Calculated properties

PBEsol run on Fe₂WCSn (P4/mmm) finished: transverse speed of sound in a polycrystal = 3.116 km/s, elastic Debye temperature = 444.4 K
PET-OMat-S (machine-learned potential) run on Ta₄CoNi (Cccm) finished: transverse speed of sound in a polycrystal = 2.195 km/s, elastic Debye temperature = 294.1 K
r2SCAN run on TiFeIr₆ (P6̄m2) (remark: not the ground state) finished: transverse speed of sound in a polycrystal = 2.879 km/s, elastic Debye temperature = 396.2 K
PBEsol run on PNi₂GaO₆ (R3) finished: transverse speed of sound in a polycrystal = 3.701 km/s, elastic Debye temperature = 595.8 K